First-principles data

* CuCPS (space group R3m, no. 160), R3m atomic arrangement with 55% mixed pairs: r2SCAN volume 20.1 Å³/atom
* NiRh4Ru (space group Amm2, no. 38): PBEsol volume 13.0 Å³/atom
* CdPb3SSe3 (space group P4mm, no. 99): r2SCAN volume 27.4 Å³/atom
* Cu3Pt4 (space group R3, no. 146): MEAM (force field) volume 13.9 Å³/atom
* PtCa2O4 (space group Cmmm, no. 65), P = 3 GPa: r2SCAN volume 14.1 Å³/atom
* In5RhSc (space group P4/mmm, no. 123): MACE-MPA-0 (machine-learned potential) volume 22.6 Å³/atom
* Hf3Si5Ge (space group C2, no. 5): r2SCAN+SOC volume 16.2 Å³/atom
* Ti5Co4Ta (space group P4/mmm, no. 123): PBEsol volume 13.5 Å³/atom
* ordered Cd0.25Zn0.75S (space group I-42m, no. 121): SOGGA volume 20.3 Å³/atom
* ZnHgBeS3 (space group Imm2, no. 44): r2SCAN volume 19.6 Å³/atom
* CsSe3 (space group P-1, no. 2): PBEsol volume 33.8 Å³/atom
* Au2Ta (space group P6/mmm, no. 191): PBEsol volume 17.0 Å³/atom
* NbScSr2O6 (space group I4/m, no. 87): r2SCAN volume 13.2 Å³/atom
* RhCoAl2 (space group P4/mmm), P4/mmm order with 67% unlike pairs: PBEsol volume 12.3 Å³/atom
* BiIn2Se (space group Fd-3m, no. 227): r2SCAN volume 27.9 Å³/atom
* Al3Cd7 (space group C2/m, no. 12): PBEsol volume 20.0 Å³/atom